Crystal; Space group; Functional; cv at 298 K [J/(g K)]
ZnTiTeO6; P-31c; DFT (r2SCAN); 0.488